Calculated properties

Q: What does transition-state theory on r2SCAN+rVV10 (no better than guessing on published processes) give for the initial uptake of RuO4 after the inhibitor benzotriazole (100 Pa; a full layer wherever it stays) on clean ruthenium (0001) versus OH-terminated amorphous SiO2 (4.1 OH/nm²) (precursor supplied at 10 Pa) (remark: this method missed its lab check on sticking probabilities; first steps on ideal surfaces, not a film's selectivity; one patch of a glass that a learned potential made; the limits are for a further step that takes 1 s or no time; the slab has a lower form; this approach missed its lab check on selectivity; uptake on Ru(0001) may be too high; uptake on SiO2 may be too low)?
A: The lower limit of log10 r_uptake(Ru(0001)) − log10 r_uptake(SiO2) at 150 °C is 11.3, the lower limit of log10 r_uptake(Ru(0001)) − log10 r_uptake(SiO2) at 250 °C is 5.3, the lower limit of log10 r_uptake(Ru(0001)) − log10 r_uptake(SiO2) at 350 °C is 5.0, the upper bound of log_10(r_Ru(0001)/r_SiO2), r = uptake rate, at 150 °C is 23.4, the upper bound of log_10(r_Ru(0001)/r_SiO2), r = uptake rate, at 250 °C is 7.9 and the upper bound of log_10(r_Ru(0001)/r_SiO2), r = uptake rate, at 350 °C is 9.2.